First-principles data

Co2NiSi6 (space group P-3m1, trigonal), Co_Si^{0} defect (next to 4 Co), 36-atom cell, μ_i = μ_i(pure element)
functional: DFT (PBE)
defect formation enthalpy ΔH_f: 1.23 eV